First-principles data

Calculations on the gas-phase abstraction pathway from Nb(CH3)3Cl2 + Cl to Nb(CH2)(CH3)2Cl2 + HCl with CCSD(T)//ωB97X-D3(BJ) (remark: the same calculation in ωB97M-V missed its lab check on activation energies; its basis overbinds saddles with such heavy atoms, so the barrier is probably too low) yield an enthalpy of activation at 298 K (doublet pathway, from separated reactants) of -14.5 kJ mol⁻¹.
With PBE0-D3(BJ)//ωB97X-D3(BJ), we obtain for the gas-phase proton-transfer reaction TiCl3F + HCl → TiCl4 + HF (remark: the same calculation in ωB97M-V missed its lab check on activation energies) an activation enthalpy at 298 K relative to the separated reactants on the singlet surface of 48.4 kJ mol⁻¹.
Calculations on the gas-phase addition RuO4 + SiCl(CH3)3 → RuO3(Si(CH3)3(O))Cl with PW6B95-D3(BJ)//ωB97X-D3(BJ) (remark: not checked against measurements) yield an activation enthalpy at 298 K relative to the separated reactants on the singlet surface of 131.1 kJ mol⁻¹.
Calculations on the gas-phase proton-transfer reaction Al(C2H5)Cl2 + HCl → AlCl3 + C2H6 with ωB97M-V//ωB97X-D3(BJ) (remark: this method missed its lab check on activation energies) yield an activation enthalpy at 298 K relative to the separated reactants on the singlet surface of 10.5 kJ mol⁻¹.
With ωB97M-V//ωB97X-D3(BJ), we obtain for the exchange reaction SiHF3(g) + AlH3(g) → SiH2F2(g) + AlH2F(g) (remark: not checked against measurements) an activation enthalpy at 298 K relative to the separated reactants on the singlet surface of -2.3 kJ mol⁻¹.
Calculations on the gas-phase ligand exchange HfH3(CH3O) + SiH4 → HfH4 + SiH3OCH3 with ωB97M-V//ωB97X-D3(BJ) (remark: not checked against measurements; the saddle lies below the separated products) yield an activation enthalpy at 298 K relative to the separated reactants on the singlet surface of 69.9 kJ mol⁻¹.
With r²SCAN-D4//ωB97X-D3(BJ), we obtain for the gas-phase proton-transfer reaction Ta(CH3)3(OH)Cl + H2O → Ta(CH3)3(OH)2 + HCl (remark: the same calculation in ωB97M-V missed its lab check on activation energies) an activation enthalpy at 298 K relative to the separated reactants on the singlet surface of 17.5 kJ mol⁻¹.
Calculations on the gas-phase ligand exchange WH2Cp2 + SiH3N(CH3)2 → WH(N(CH3)2)Cp2 + SiH4 with PW6B95-D3(BJ)//ωB97X-D3(BJ) (remark: not checked against measurements; part of the path wasn't followed, so the barrier may be higher) yield an activation enthalpy at 298 K relative to the separated reactants on the singlet surface of 219.1 kJ mol⁻¹.
Calculations on the gas-phase protolysis YCp3 + HCOOH → Y(HCOO)Cp2 + CpH with ωB97M-V//ωB97X-D3(BJ) (remark: this method missed its lab check on activation energies) yield an activation enthalpy at 298 K relative to the separated reactants on the singlet surface of -25.8 kJ mol⁻¹.
With ωB97M-V//ωB97X-D3(BJ), we obtain for the gas-phase addition W((CH3)3CN)2(N(CH3)2)2 + SiH2Cl2 → W(SiH2ClNC(CH3)3)((CH3)3CN)(N(CH3)2)2Cl (remark: not checked against measurements) an activation enthalpy at 298 K relative to the separated reactants on the singlet surface of 21.4 kJ mol⁻¹.
With ωB97M-V//ωB97X-D3(BJ), we obtain for the gas-phase reaction of the iridium amidinate complex Ir(Me-amd)(CO)2 with atomic hydrogen to form Ir(CH3NC(CH2)NCH3)(CO)2 and H2 (Me-amd: N,N'-dimethylacetamidinate) (remark: this method missed its lab check on activation energies) an enthalpy of activation at 298 K (doublet pathway, from separated reactants) of 32.7 kJ mol⁻¹.
With PW6B95-D3(BJ)//ωB97X-D3(BJ), we obtain for the gas-phase proton-transfer reaction TaCl3I2 + HI → TaCl2I3 + HCl (remark: the same calculation in ωB97M-V missed its lab check on activation energies) an activation enthalpy at 298 K relative to the separated reactants on the singlet surface of 20.1 kJ mol⁻¹.
Calculations on the exchange reaction RuHCl3(g) + SiH4(g) → RuH2Cl2(g) + SiH3Cl(g) with PW6B95-D3(BJ)//ωB97X-D3(BJ) (remark: not checked against measurements; a ground state's spin is unsure; spin-contaminated) yield an activation enthalpy at 298 K relative to the separated reactants on the singlet surface of 4.1 kJ mol⁻¹.
Calculations on the gas-phase ligand exchange Hf(N(CH3)2)3Cp + Si2H6 → HfH(N(CH3)2)2Cp + CH3N(CH3)SiH2SiH3 with PW6B95-D3(BJ)//ωB97X-D3(BJ) (remark: not checked against measurements; the saddle lies below the separated products) yield an activation enthalpy at 298 K relative to the separated reactants on the singlet surface of 17.0 kJ mol⁻¹.
Calculations on the gas-phase reaction MoOCl4 + CH3C(O)OH → MoO(CH3C(O)O)Cl3 + HCl with CCSD(T)//ωB97X-D3(BJ) (remark: the same calculation in ωB97M-V missed its lab check on activation energies; its basis overbinds saddles with such heavy atoms, so the barrier is probably too low) yield an activation enthalpy at 298 K relative to the separated reactants on the singlet surface of -13.8 kJ mol⁻¹.
Calculations on the vapor-phase oxidative addition (OA) step Ir(CH2CHCH2)(CO)2 + SiH4 → IrH(CH2CHCH2)(SiH3)(CO)2 with ωB97M-V//ωB97X-D3(BJ) (remark: this method missed its lab check on activation energies) yield an activation enthalpy at 298 K relative to the separated reactants on the singlet surface of -0.5 kJ mol⁻¹.
With ωB97M-V//ωB97X-D3(BJ), we obtain for the gas-phase abstraction pathway from AlH(CH3)2 + Br to AlH(CH2)(CH3) + HBr (remark: this method missed its lab check on activation energies; the saddle lies below the separated products) an enthalpy of activation at 298 K (doublet pathway, from separated reactants) of 33.8 kJ mol⁻¹.
Calculations on the gas-phase protolysis InCp + HBr → InBr + CpH with PBE0-D3(BJ)//ωB97X-D3(BJ) (remark: the same calculation in ωB97M-V missed its lab check on activation energies) yield an activation enthalpy at 298 K relative to the separated reactants on the singlet surface of 14.3 kJ mol⁻¹.
Calculations on the exchange reaction Al(CH3)2Cl(g) + SiH(CH3)3(g) → AlH(CH3)Cl(g) + Si(CH3)4(g) with r²SCAN-D4//ωB97X-D3(BJ) (remark: not checked against measurements) yield an activation enthalpy at 298 K relative to the separated reactants on the singlet surface of 81.0 kJ mol⁻¹.
Calculations on the gas-phase reaction of the precursor Rh(C2H4)(acac) with the co-reactant HF, giving RhH(C2H4)(acac)F by oxidative addition (acac: acetylacetonate) with PW6B95-D3(BJ)//ωB97X-D3(BJ) (remark: the same calculation in ωB97M-V missed its lab check on activation energies) yield an activation enthalpy at 298 K relative to the separated reactants on the singlet surface of 13.1 kJ mol⁻¹.
Calculations on the gas-phase reaction Pt(acac)2 + O → Pt(CH3C(O)CHC(CH2)O)(acac) + OH (acac: acetylacetonate) with ωB97M-V//ωB97X-D3(BJ) (remark: this method missed its lab check on activation energies) yield an enthalpy of activation at 298 K (triplet pathway, from separated reactants) of 18.9 kJ mol⁻¹.
With PBE0-D3(BJ)//ωB97X-D3(BJ), we obtain for the gas-phase ligand exchange Ti(N(CH3)2)4 + Al(CH3)2Cl → Ti(N(CH3)2)3Cl + Al(N(CH3)2)(CH3)2 (remark: not checked against measurements; the saddle lies below the separated products; a lower saddle may exist) an activation enthalpy at 298 K relative to the separated reactants on the singlet surface of -75.5 kJ mol⁻¹.
Calculations on the gas-phase proton-transfer reaction RhH(PF3)4 + HCl → RhCl(PF3)4 + H2 with PW6B95-D3(BJ)//ωB97X-D3(BJ) (remark: the same calculation in ωB97M-V missed its lab check on activation energies) yield an activation enthalpy at 298 K relative to the separated reactants on the singlet surface of 134.4 kJ mol⁻¹.
Calculations on the exchange reaction SiBr4(g) + Al(C2H5)3(g) → SiBr3CH2CH3(g) + Al(C2H5)2Br(g) with ωB97M-V//ωB97X-D3(BJ) (remark: not checked against measurements) yield an activation enthalpy at 298 K relative to the separated reactants on the singlet surface of 71.7 kJ mol⁻¹.
With rev-vdW-DF2//PBE0-D3(BJ), we obtain for the gas-phase reaction CH3CH2N(CH3)CH3 → HN(CH3)2 + C2H4 (remark: the same calculation in ωB97M-V missed its lab check on main-group barriers) an Eyring activation enthalpy at 298 K (single step) of 247.3 kJ mol⁻¹.
With PBE0-D3(BJ)//ωB97X-D3(BJ), we obtain for the gas-phase oxidative addition Ir(EtCp)(CO) + NH3 → IrH(EtCp)(NH2)(CO) (remark: the same calculation in ωB97M-V missed its lab check on activation energies; strong spin-orbit coupling is left out) an activation enthalpy at 298 K relative to the separated reactants on the singlet surface of -48.3 kJ mol⁻¹.
Calculations on the vapor-phase oxidative addition (OA) step RhCl(PF3) + HF → RhHClF(PF3) with CCSD(T)//ωB97X-D3(BJ) (remark: the same calculation in ωB97M-V missed its lab check on activation energies; its basis overbinds saddles with such heavy atoms, so the barrier is probably too low) yield an activation enthalpy at 298 K relative to the separated reactants on the singlet surface of 10.3 kJ mol⁻¹.
Calculations on the gas-phase ligand exchange Cu(dmap)2 + Zn(C2H5)2 → Cu(C2H5)(dmap) + Zn(C2H5)(dmap) (dmap: 1-dimethylamino-2-propoxide) with r²SCAN-D4//ωB97X-D3(BJ) (remark: not checked against measurements; the saddle lies below the separated products) yield an enthalpy of activation at 298 K (doublet pathway, from separated reactants) of -25.7 kJ mol⁻¹.
With ωB97M-V//ωB97X-D3(BJ), we obtain for the gas-phase protolysis SiCl(CH3)3 + CH3C(O)OH → SiCl(CH3)2(OC(CH3)(O)) + CH4 (remark: this method missed its lab check on activation energies) an activation enthalpy at 298 K relative to the separated reactants on the singlet surface of 142.2 kJ mol⁻¹.
With r²SCAN-D4//ωB97X-D3(BJ), we obtain for the exchange reaction TaBr5(g) + SiH2I2(g) → TaBr4I(g) + SiH2BrI(g) (remark: not checked against measurements) an activation enthalpy at 298 K relative to the separated reactants on the singlet surface of 69.9 kJ mol⁻¹.
Calculations on the gas-phase protolysis Ru(CH3)Cp(CO)2 + HCl → Ru(CH3)Cl(CO)2 + CpH with PW6B95-D3(BJ)//ωB97X-D3(BJ) (ωB97X-V for some structures) (remark: the same calculation in ωB97M-V missed its lab check on activation energies; part of the path wasn't followed, so the barrier may be higher) yield an activation enthalpy at 298 K relative to the separated reactants on the singlet surface of 122.6 kJ mol⁻¹.
Calculations on the gas-phase ligand exchange Cu(dmap)2 + BCl3 → Cu(dmap)Cl + BCl2OCH(CH2N(CH3)2)(CH3) (dmap: 1-dimethylamino-2-propoxide) with r²SCAN-D4//ωB97X-D3(BJ) (remark: not checked against measurements; the saddle lies below the separated products) yield an enthalpy of activation at 298 K (doublet pathway, from separated reactants) of -138.2 kJ mol⁻¹.